Calculated properties

Within DFT-PBEsol, rock salt hafnium carbide is found to have a N(E) within ~0.2 eV of E<sub>F</sub> of 0.144 states/eV per atom.

The (001) surface of Mg2ZnO3 (I4/mmm) (6.3 Å film) was studied in DFT (LDA), where its CBM depth below vacuum equals 2.69 eV.

A 2D form of BiSb<sub>3</sub>S<sub>3</sub>Te<sub>3</sub> (Cm) (1 layer) was studied in PBE+D3(BJ), where its calculated bandgap energy equals 0.62 eV.

The (10-11) surface of lonsdaleite (C) (P63/mmc) (6.8 Å film, hydrogen-capped) was studied in DFT-PBE, where its ionisation energy equals 3.52 eV.